## Si0.5Ge0.5(100) with Si–OH and Ge–H on every dimer, alternating between the two sides of the row, etch step (*Ge)2(*GeH)Si(OH) + H2O(g) → (*Ge)(*GeH)Si(OH)2 + *GeH (H2O breaking the Si-Ge back bond), central Si with r(Si–O) = 1.66 Å and r(Si–Ge) = 2.38, 2.39, 2.46 Å before reaction, scissile bond 2.39 Å, A_cell = 1.22 nm²
r2SCAN+rVV10 results
remark: this method missed its lab check on barriers; one random arrangement of the alloy
ΔE‡ relative to the adsorbed reactants: 1.48 eV
saddle-point energy relative to the separated-reactant asymptote: 0.81 eV
reverse activation barrier: 1.30 eV

## alpha-quartz silica (space group P3221), (F_O + H_i) complex, total magnetic moment 0 μB for q = +2 and 1 μB for q = +1, metastable configuration at q = +1
DD-r2SCAN results
remark: one charge is never the lowest (negative U); the pair isn't bound at some charges; the carrier changes its orbital on the way; one vibration describes it poorly; from an extrapolated curve; such barriers missed their lab check, and real ones can be far lower
Marcus electron-capture barrier, q = +2: 0.17 eV

## gaseous CoCp(CO)(N2), name: carbonyl(cyclopentadienyl)(dinitrogen)cobalt
binary-encounter-Bethe (BEB) theory on G0W0 levels//ωB97X-D3(BJ) results
remark: not checked against measurements; a ground state's spin is unsure
kiz (Maxwellian, Te = 2 eV): 9.9e-16 m³/s
kiz (Maxwellian, Te = 3 eV): 5.6e-15 m³/s
kiz (Maxwellian, Te = 5 eV): 3e-14 m³/s
kiz (Maxwellian, Te = 10 eV): 1.4e-13 m³/s

## TS2 structure on the Ta–O cleavage pathway of TaO(OH)2-OTaO(OH)2 (a molecular model of Ta2O5) reacting with H3PO4 in water, 6 further explicit waters, etchant at 1 mol/L, a path on which the metal first binds the new group; at this point: H transfer
B3LYP-D4/C-PCM results
Ta–O_LG distance (LG: leaving group): 2.074 Å
unsigned wavenumber of the imaginary mode: 580 cm-1

## amorphous In-Zn oxide (In:Zn = 1:3), O atom (neighbours Zn at 1.95 Å (which has 4 O), Zn at 1.97 Å (4 O), Zn at 2.14 Å (4 O), In at 2.19 Å (5 O); 2.58 Å from the defect) at interstitial H (charge -1; as H on metal; nearest metals Zn at 1.7 Å, Zn at 1.8 Å, Zn at 2.4 Å, Zn at 3.0 Å and Zn at 3.3 Å)
HSE06 on r2SCAN geometries results
remark: such values missed their lab check; a learned potential made the glass; it may ionize in a larger cell; usually not the lowest form at this charge
¹⁷O NMR quadrupolar coupling parameter C_Q: 2.57 MHz
asymmetry ηQ of the quadrupole coupling tensor: 0.32

## loss of one I atom from adsorbed ZnI2 to the Mo(110) surface, leaving ZnI* and I*
harmonic transition-state theory on RPBE//rev-vdW-DF2 results
remark: a bond is so stretched that an adsorbate may be little more than its pieces
log10 of the forward rate constant in s⁻¹ at 200 °C: 11.8
log10 of the forward rate constant in s⁻¹ at 300 °C: 11.9
log10 of the forward rate constant in s⁻¹ at 400 °C: 11.9
300 °C reverse rate constant per site at unit coverages, log10(k/s⁻¹): 8.0

## formation of surface-bound C6H6 and O from adsorbed cyclo[CH(O)CHCHCHCHCH] on W(110)
harmonic transition-state theory on r2SCAN+rVV10//rev-vdW-DF2 results
remark: the same calculation in rev-vdW-DF2 missed its lab check on barriers
log10 of the forward rate constant in s⁻¹ at 200 °C: 10.9
log10 of the forward rate constant in s⁻¹ at 300 °C: 11.3
log10 of the forward rate constant in s⁻¹ at 400 °C: 11.6
300 °C reverse rate constant per site at unit coverages, log10(k/s⁻¹): -7.1

## bare Ag(111), C atom (in C2H5Zn; bonded to 2 H, C and Zn) of the adsorbed product of the step ZnEt2 → ZnEt* + Et*, coverage 0.87 per nm²
r2SCAN ΔSCF on r2SCAN+rVV10 geometries results
remark: its lab check passed, but had no case like this; the product may have lower forms
EB(C 1s) (EF = 0, calibrated to one experimental line): 283.24 eV

## CH2CHCH2* → CH2CHCH* + H* on the Al-terminated Ni2Al3(10-11) surface
optB88-vdW//rev-vdW-DF2 results
remark: not checked against measurements
ΔE_rxn (species adsorbed separately): 0.13 eV

## alpha-aluminum oxide, (Ge_Al + Ge_Al) complex, charge -1, spin 1/2, about C1 symmetry, nucleus: O with 3 Al at 1.81 to 1.97 Å and 1 Ge at 1.97 Å, 1.97 Å from the atom with the most spin
PBEsol on HSE06 geometries results
remark: this charge is never the stable one
¹⁷O isotropic hyperfine coupling constant: -99.5 MHz
electron–nuclear dipolar coupling constant T for ¹⁷O (A∥ = A_iso + 2T): -17.1 MHz
¹⁷O quadrupole coupling constant: 2.27 MHz
net spin within the atom's Voronoi cell: 0.107 electrons

## β-silicon nitride (space group P63/m), Tc_Si center, charge -2, spin 1/2, about C1 symmetry, nucleus: Si with 4 N at 1.65 to 1.78 Å, 2.6 Å from the atom with the most spin
PBEsol on HSE06 geometries results
remark: the isotropic part lacks core polarization
²⁹Si isotropic hyperfine coupling constant: -4.46 MHz
²⁹Si dipolar hyperfine coupling T (A∥ = a_iso + 2T): -1.11 MHz

## zinc-blende ZnS(110) with 1 ML H2S relative to surface Zn, 1/3 ML of it dissociated into SH and H, reaction S-H* + Ti(NMe2)4 → S-Ti(NMe2)3* + HNMe2 (first ligand exchange), A = 1.22 nm² per surface cell
ωB97M-V//r2SCAN+rVV10 results
remark: r2SCAN+rVV10 missed its lab check on barriers; no saddle was found; the barrier from the intact adsorbed state is unknown; the reference surface relaxed to a lower form
energetic span δE, max(Ej − Ei) with state j after state i, desorption included: 0.82 eV

## ordered Hf0.5Zr0.5O2 (space group Pc), C_O center, O site, 2 Hf + 2 Zr neighbours at a mean 2.19 Å, net moment 0 μB at charge +4 and 1 μB at charge +3, metastable form at charge +4
r2SCAN + one-dimensional multiphonon theory with HSE06 coupling results
remark: it has rearranged away from the named sites; the host also self-traps holes; the repulsion is overstated; depends on where the coupling is taken; such values missed their lab check badly, and real capture can be far faster
σp (direct multiphonon, 300 K, q = +3): 1.6e-18 cm²

## reaction Ru(cymene)(tmm)* → Ru(cyclo[C(CH(CH3)2)CHCHC(CH2)CHCH])(tmm)* + H* on Ru(0001) precovered with 3.8 NH per nm², 1.59 nm² cell, cymene: p-cymene, tmm: trimethylenemethane
RPBE//rev-vdW-DF2 results
remark: any barrier to entering the layer is left out
Ea,app (from the gas-phase reactant): 2.23 eV

## gas-phase proton-transfer reaction WBr5 + CH3CH2OH → W(CH3CH2O)Br4 + HBr
r2SCAN-D4//ωB97X-D3(BJ) results
remark: the same calculation in ωB97M-V missed its lab check on activation energies; strong spin-orbit coupling is left out
H(TS) − H(separated reactants) at 298 K on the doublet (S = 1/2) surface: -20.0 kJ mol⁻¹

## a-In-Ga-O (cation ratio In:Ga = 1:2), O atom (bonded to 1 In and 2 Ga; 2.72 Å from the defect) at an O vacancy (charge +2; the missing O was bonded to 3 In and 1 Ga; nearest metals Ga at 2.3 Å, In at 2.3 Å, In at 2.4 Å, In at 2.7 Å and Ga at 2.9 Å)
r2SCAN results
remark: such values missed their lab check; a learned potential made the glass
¹⁷O NMR quadrupolar coupling parameter C_Q: 4.95 MHz
asymmetry ηQ of the quadrupole coupling tensor: 0.76